Formula & System & Method & Remark & Result \\
\hline
N dangling bond (backed by two Si) with S in place of the N near the interface of Si3N4 on Si(001) & 0.6 angstroms inside the Si$_{3}$N$_{4}$ (amorphous) from interface 2 & HSE06 & one site in one model & net spin moment (charge state 0) 0.00 μB; length of the S atom's shortest bond, to Si (charge state 0) 2.052 Å; intrinsic atomic orbital (IAO) charge of the S atom (charge state 0) -0.37 e \\
reaction Mo(N(CH3)2)* + H* → Mo* + HN(CH3)2* on Mo/N-terminated β-Mo2N(001) & - & RPBE//rev-vdW-DF2 & this method puts whole depositions too far uphill & reaction energy (each species adsorbed separately) 0.46 eV \\
formation of SiF$_{4}$ and SiF$_{3}$(OH) from HF and SiF$_{3}$(OSiF$_{3}$) in aqueous solution & undissociated species, c = 1 mol/L, pure H2O as implicit solvent only & PBE0-D3(BJ)/SMD//B3LYP-D4 & checked against only a few measurements; the continuum hydrates HF too weakly & Gibbs energy of reaction at 25 °C -25.4 kJ/mol \\
outward diffusion of B at the Al/Sc-terminated Al3Sc(111) surface & 1.1 B atoms/nm², from its most stable site 2.15 to 4.3 Å deep to that up to 2.15 Å deep & BEEF-vdW on rescaled rev-vdW-DF2 geometries & not checked against measurements; a host atom moved far off its site & overall barrier (without zero-point energy) 1.38 eV \\
the reaction cyclo[C(CH2CH3)(O)CHCHCHCHCH]* + O* → cyclo[C(CH2CH3)(O)CHCCHCHCH]* + OH* on Ru(0001) & - & harmonic transition-state theory on RPBE//rev-vdW-DF2 & - & log10 of the forward rate constant in s⁻¹ (200 °C, per site at unit coverages) -4.4; log10 of the forward rate constant in s⁻¹ (300 °C, per site at unit coverages) -1.3; log10 of the forward rate constant in s⁻¹ (400 °C, per site at unit coverages) 0.8; log10 of the backward rate constant in s⁻¹ (300 °C, per site at unit coverages) 6.6 \\
AsH$_{3}$ on the silanol-free α-quartz SiO$_{2}$(0001) surface terminated by Si–O–Si bridges & non-dissociative adsorption, θ = 0.70 nm⁻² & r2SCAN+rVV10 & not checked against measurements & adsorption energy (negative if bound) -0.17 eV \\
4H-SiC & Sr-on-C substitution (SrC), site 2a, first coordination shell 4 × Si, average site–Si distance 1.89 Å & HSE06 & - & highest stable charge 4 e; lowest stable charge -1 e \\
rutile-structured TiO$_{2}$ with 2 lanthanum substituted for titanium and 2 interstitially incorporated hydrogen per 8 formula units & lowest-energy arrangement identified, zero stress, space group P$\bar{1}$ & r2SCAN+rVV10 & not checked against measurements; the rutile cell is probably only metastable; the rutile cell is partly reconstructed & mean bond length of Ti 1.928 Å; shortest bond of Ti 1.824 Å; effective coordination number of Ti 5.3; largest displacement of Ti from its ideal site 0.76 Å; mean bond length of La 2.372 Å; shortest bond of La 2.318 Å \\
organosilicate glass (SiCOH) with one methyl group to three Si (modelled as Si30C10O55H30) & reaction Si-CH3 + H2O → Si-OH + CH4 of one molecule with one Si-CH3 bond, at one 1.83 Å bond picked as typical, with the attacked Si bonded to 3 O and 1 C, and the leaving C to 3 H and 1 Si at angles of 110°, 111° and 111° to the bond & rev-vdW-DF2 on r2SCAN+rVV10 geometries & not checked against measurements; the glass is a bond-switching model & energy of the molecule beside the bond before it reacts (relative to the free gas and the empty glass) -0.46 eV \\
gas-phase reaction Bi(iPr)Cl2 → BiCl2 + iPr & - & ωB97M(2)//PBE0-D3(BJ) & not checked against measurements & bond dissociation enthalpy at 298 K 200.5 kJ/mol \\
unsupported 6-cation-layer Hf$_{0.5}$Zr$_{0.5}$O$_{2}$ (100) slab cleaved from the monoclinic P21/c phase & alternating Hf and Zr planes, 1 NH$_{3}$ adsorbed per 27 Å² cell on each surface & HSE06 on r2SCAN+rVV10 geometries & not checked against measurements; sensitive to the arrangement of H; the k-mesh can miss a band edge & ionisation energy (mean of both faces) 6.20 eV; electron affinity (mean of both faces) 1.13 eV; calculated band gap (counting any surface states) 5.1 eV \\
tetragonal (P42/nmc) ZrO2 with Ga on 6.25% of the cation sites and Ta on 6.25% of the cation sites & stress-free, one quasi-random Zr28Ga2Ta2O64 cell & HSE06 & not checked against measurements; the tetragonal cell is distorted, and is tetragonal only on average & calculated band gap (counting any defect levels) 5.5 eV \\